Simulation summary

Q: What does r²SCAN+rVV10 give for Ag₃TeBr₂Cl₆ (C2/m, #12)?
A: The magnetization M is 0.04 Bohr magnetons per atom.

Task: estimate the r²SCAN+rVV10 result for Nb₃SI₃Br₃Cl (P3m1, #156).
Answer: nearest-neighbour Nb–S distance 2.39 Å, nearest-neighbour Nb–Br distance 2.57 Å, nearest-neighbour Nb–Cl distance 2.80 Å and nearest-neighbour Nb–I distance 2.87 Å